First-principles data

Ta3As in I-4, (100)-oriented surface, d_slab = 12.9 Å | DFT-r2SCAN | surface energy: 2.41 J/m²